DFT results

* monoclinic HfO2 (P21/c), interstitial Ti, charge +4: DFT-r2SCAN (remark: such values missed their lab check) ΔE_B(O 1s) w.r.t. perfect bulk (initial-state approx., 1 atom, 1.8 Å from defect center) 2.31 eV, initial-state O 1s core-level binding energy shift relative to pristine bulk for an atom 1.9 Å from the defect center (3rd highest value among 3 inequivalent site types at that distance) 1.78 eV, oxygen 1s initial-state chemical shift in binding energy, referenced to the perfect lattice, for the atom with the 2nd highest value among 3 distinct kinds lying 1.9 Å from the centre of the defect 1.85 eV, initial-state O 1s core-level binding-energy shift relative to the perfect crystal (single atom 1.9 Å from the defect center, highest value among 3 inequivalent sites at that distance) 2.07 eV, ΔE_B(O 1s) w.r.t. perfect bulk (initial-state approx., 1 atom, 2.0 Å from defect center) 1.62 eV, ΔE_B(O 1s) w.r.t. perfect bulk (initial-state approx., 1 atom, 2.9 Å from defect center) 0.84 eV